Computed values

PBEsol predicts that TiW2CrN2 in P4mm has a density of states N(E) averaged over approximately EF ± 0.2 eV of 0.325 states/eV per atom, a Hill shear modulus of 179.9 GPa, an isotropic Young's modulus in the Voigt–Reuss–Hill (VRH) scheme of 456.4 GPa, an elastic modulus C11 of 571.2 GPa, an elastic modulus C12 of 250.5 GPa and an elastic modulus C13 of 187.7 GPa. PBEsol gives W replacing Pt in Al3 Pt2 in P-3m1, #164 (sublattice concentration 1/18) a density of states N(E) averaged over approximately EF ± 0.4 eV of 0.297 states/eV per atom.